Computed values

| Formula | Symmetry | Method | Result |
|---|---|---|---|
| VMoO5F | Pm, #6 | r²SCAN+rVV10 | crystallographic density D_x 4.26 g/cm³; E_coh per atom 5.60 eV/atom |
| RhVO4 (rhodium vanadate) | Pnc2, #30 | r2SCAN | crystallographic density D_x 6.01 g/cm³; E_coh per atom 5.42 eV/atom |
| CoSnNbO6 | P-31m, #162 | r²SCAN+U+rVV10 | crystallographic density D_x 6.41 g/cm³; signed distance to the hull of all other phases (positive above) 127 meV/atom |
| CuMgOF2 | P2/m, #10 | r2SCAN | crystallographic density D_x 4.42 g/cm³; signed distance to the hull of all other phases (positive above) 39 meV/atom; E_coh per atom 4.61 eV/atom |